compound & system & functional & remark & result \\
\hline
amorphous InGaZnO4 with 6.9 × 10¹⁴ OH groups/cm² & reaction OH* + MeOH → OMe* + H2O (surface group's replacement), slab area 1.16 nm² per cell & r2SCAN+rVV10 & one patch of a glass that a learned potential made & highest occupied level of the slab (before the step, relative to vacuum) -5.86 eV; lowest unoccupied level of the slab (before the step, relative to vacuum) -3.99 eV; change in the cell's outward dipole (at the transition state, from the surface before the step) 0.08 e Å \\
otherwise Cl-covered Ge(001)-2×1 & reaction GeCl4(g) → GeCl3* + Cl* (dissociative adsorption) at the two atoms of one dimer (bare Ge and bare Ge), 2.56 nm² cell & rev-vdW-DF2//r2SCAN+rVV10 & r2SCAN+rVV10 missed its lab check on barriers & activation barrier (from the adsorbed state) 0.54 eV; transition-state energy (relative to the separated reactants) -0.08 eV; reverse barrier 1.41 eV; overall barrier (largest rise from any state to a later one) 0.54 eV \\
reaction IrCp(CO)2* → IrCp(CO)* + CO* on Ir(111) precovered with 1.9 (Cp) per nm² & cell cross-section 1.61 nm^2 & rev-vdW-DF2 & this method missed its lab check on clean surfaces' barriers; the layer has a lower arrangement that the search missed & energy of the transition state relative to the gas-phase reactant -2.96 eV; energy of the transition state less that on the clean surface, both relative to the gas 0.27 eV \\
near-interface C dangling bond with three Si back-bonds at SiO2 on both polar faces of 4H-SiC, in model 4 & 0.7 Å into the 4H-SiC from interface 2, the C face, (000-1), of 4H-SiC against SiO2, total charge 0, reaction: C• + H2 → C-H + H & HISS + transition-state theory with a kT/h prefactor & one path at one site in one model; the same calculation in HSE06 missed its lab check & log10 of the zero-point-corrected forward rate per second (at 125 °C) 7.9; log10 of the zero-point-corrected forward rate per second (at 400 °C) 10.2; log10 of the zero-point-corrected reverse rate per second (at 125 °C) 8.3; log10 of the zero-point-corrected reverse rate per second (at 400 °C) 10.4 \\